rhombohedral ScAlCl$_6$ (#146), neutral Cl-site vacancy (VCl) (site 2 of 2), 32 atoms/cell
functional: r2SCAN+D3(BJ)
calculated widest gap in the density of states around E$_F$: 4.270 eV
calculated E$_{LUMO}$ − E$_{HOMO}$: 0.095 eV